DFT results

crystal & space group & case & method & remark & surface energy γ [J/m2] \\
\hline
HfTiSi2O8 & Immm & (010) surface, 9.4 Å film & r2SCAN+rVV10 & doubtful: it includes the strain energy of another functional's geometry & 1.41 \\
(110) Fe$_{4}$NiPd$_{4}$ surface & I4/mmm, #139 & film thickness 11.4 Å & PET-OMat-S (machine-learned potential) & - & 1.99 \\
(100) CuPt$_{2}$ surface & Cmcm, #63 & film thickness 5.6 Å & MEAM (force field) & - & 1.99 \\
Ta4Pt5Zn & P4/mmm & (101) surface, 5.6 Å film & r2SCAN+SOC & doubtful: it includes the strain energy of another functional's geometry & 2.52 \\
(101) Nb$_{5}$S$_{4}$ surface & I4/m, #87 & film thickness 6.2 Å & DFT-PBEsol & - & 1.67 \\
(11$\bar{2}$0) Pb$_{3}$Se$_{4}$Sn$_{2}$Te surface & R3m, #160 & film thickness 4.3 Å & DFT-r2SCAN & - & 0.18 \\
Li2TeF6 & P-31m & (10-10) surface, 13.1 Å film & DFT-r2SCAN & - & 0.33 \\
(001) germanium ditelluride surface & C2/c, #15 & film thickness 17.2 Å & DFT-PBEsol & - & 0.37 \\
(010) NbPd$_{2}$Si$_{2}$W surface & P2$_{1}$/m, #11 & film thickness 7.4 Å & DFT-HSE06 & doubtful: it includes the strain energy of another functional's geometry & 2.37 \\
(110) B2 CuGd surface & - & film thickness 14.6 Å & WC & doubtful: it includes the strain energy of another functional's geometry & 1.06 \\
Rb2Te5 & C2/m & (001) surface, 10.2 Å film & PET-MAD-S 1.6 (machine-learned potential) & - & 0.17 \\
(100) LaMgPdSi$_{2}$ surface & I$\bar{4}$m2, #119 & film thickness 6.3 Å & DFT-HSE06 & doubtful: it includes the strain energy of another functional's geometry & 1.51 \\
(11$\bar{2}$0) AgPt$_{2}$Sc$_{4}$Zn surface & R$\bar{3}$m, #166 & film thickness 9.3 Å & DFT-PBEsol & - & 1.32 \\
(11$\bar{2}$0) Br$_{6}$KNaTe surface & P312, #149 & film thickness 11.0 Å & DFT-HSE06 & doubtful: it includes the strain energy of another functional's geometry & 0.21 \\
(001) Co$_{5}$FeGa$_{6}$ surface & Immm, #71 & film thickness 18.1 Å & MACE-MPA-0 (machine-learned potential) & - & 1.54 \\
(100) HgSSe$_{2}$Zn$_{2}$ surface & I$\bar{4}$m2, #119 & film thickness 6.0 Å & DFT-PBEsol & - & 0.38 \\